DFT results

| Compound | Space group | Case | Method | Average distance from Hg to its 13 nearest neighbors [Å] | Average distance from Cd to its 13 nearest neighbors [Å] |
|---|---|---|---|---|---|
| CdHgRu4P2 | C2/m | 2 + 2 superlattice | r2SCAN | 3.021 | 3.008 |